melt-quenched amorphous InGaZnO$_4$ (quench rate 270 K/ps), O atom (neighbours Ga at 1.88 Å (which has 4 O), Zn at 2.02 Å (4 O), Zn at 2.07 Å (4 O), In at 2.35 Å (5 O); 2.53 Å from the defect) at interstitial H (charge -1; as H on metal; nearest metals Zn at 1.6 Å, In at 1.8 Å, Ga at 2.5 Å, Zn at 3.0 Å and In at 3.2 Å) by LAK ΔSCF on r²SCAN geometries (remark: not checked against measurements; a learned potential made the glass; usually not the lowest form at this charge; without the cell's charged background, about 0.2 eV higher per unit of positive charge) → core-level O 1s binding-energy shift (relative to its element's mean in the defect-free film) 0.23 eV